r2SCAN meta-GGA predicts that the (110) surface of AuInGa14O24 (P1) has a surface formation energy of 0.44 J m-2.

DFT (PBEsol) gives the (110) face of Rh3In5Te2 (I-43m) a surface formation energy of 0.85 J m-2.

r2SCAN+rVV10 predicts that the (01-12) face of La4Ir9B2 (P-3m1) has a surface formation energy of 2.19 J m-2.

r2SCAN meta-GGA gives the (101) face of Zr3P (P42/n) a surface formation energy of 1.88 J m-2.

r2SCAN+rVV10 predicts that the (100) face of cryolite-type Na3ScF6 has a surface formation energy of 0.62 J m-2.

r2SCAN meta-GGA predicts that the (0001) surface of BaHf2N3 (P63/mmc) has a surface formation energy of 0.54 J m-2.

r2SCAN meta-GGA predicts that the (301) face of MgTe (P42/mnm) (remark: perhaps lowered by a distortion) has a surface formation energy of 0.31 J m-2.

r2SCAN meta-GGA gives the (100) face of ThRu2Si2 (Fddd) a surface formation energy of 1.75 J m-2.

r2SCAN meta-GGA gives the (20-21) face of PtCu (P-6m2) a surface formation energy of 1.83 J m-2.

r2SCAN meta-GGA gives the (110) face of Ca4Bi2Se (Fd-3m) (remark: may be polar) a surface formation energy of 0.49 J m-2.

r2SCAN meta-GGA gives the (10-11) surface of Ni3Ga3Ge2 (R3m) (no spin) a surface formation energy of 1.23 J m-2.

DFT (PBEsol) predicts that the (101) surface of Li5Zr6PtCu24 (P-4m2) has a surface formation energy of 1.78 J m-2.

r2SCAN+rVV10 predicts that the (100) face of cubic CsLiMoO4 has a surface formation energy of 0.42 J m-2.

r2SCAN+rVV10 gives the (001) surface of CsScHf3N5 (C2/m) a surface formation energy of 0.14 J m-2.

r2SCAN meta-GGA predicts that the (11-26) surface of Mn3FeCo4Sb2 (R-3m) has a surface formation energy of 1.80 J m-2.

r2SCAN meta-GGA gives the (011) surface of LuY4Co4Al3 (Pmc21) a surface formation energy of 1.26 J m-2.

r2SCAN meta-GGA gives the (01-12) face of LuSc2WRu4 (R-3m) a surface formation energy of 2.35 J m-2.

r2SCAN meta-GGA predicts that the (111) face of MnP-type NiGe (spin-unpolarized) has a surface formation energy of 1.43 J m-2.

r2SCAN meta-GGA gives the (110) face of Sr3Mg3Sb4 (I-43d) (another cut of the same face) (remark: perhaps lowered by a distortion) a surface formation energy of 0.47 J m-2.

r2SCAN meta-GGA gives the (0001) face of YAlGeTe (P-3m1) a surface formation energy of 0.04 J m-2.

r2SCAN+rVV10 gives the (011) surface of Ag2SnTe3 (Imm2) a surface formation energy of 0.35 J m-2.

r2SCAN meta-GGA gives the (010) face of CuTaO3 (Pnma) a surface formation energy of 0.81 J m-2.

r2SCAN+rVV10 gives the (0001) surface of BaO (P63/mmc) a surface formation energy of 0.43 J m-2.

r2SCAN+rVV10 gives the (101) surface of SiTe2 (I-42d) (remark: may be polar) a surface formation energy of 0.62 J m-2.

r2SCAN meta-GGA predicts that the (10-1) face of Be15PtSe16 (C2/m) (remark: perhaps lowered by a distortion) has a surface formation energy of 0.21 J m-2.

r2SCAN meta-GGA gives the (11-22) surface of Sc2Fe3Al (P63/mmc) a surface formation energy of 1.86 J m-2.

r2SCAN meta-GGA gives the (211) face of Th3P4 (I-43d) (remark: may be polar) a surface formation energy of 1.31 J m-2.

r2SCAN meta-GGA predicts that the (21-30) face of WB3 (P-6m2) has a surface formation energy of 3.46 J m-2.

r2SCAN meta-GGA gives the (101) face of Zr2Ta2C3 (C2/m) a surface formation energy of 2.27 J m-2.

r2SCAN meta-GGA gives the (100) face of BaIn2O4 (Pnma) a surface formation energy of 0.92 J m-2.

r2SCAN meta-GGA predicts that the (010) face of AgInGeS4 (Pna21) has a surface formation energy of 0.33 J m-2.

r2SCAN+rVV10 predicts that the (112) surface of Sr4As2Te (I-42d) (remark: may be polar) has a surface formation energy of 0.77 J m-2.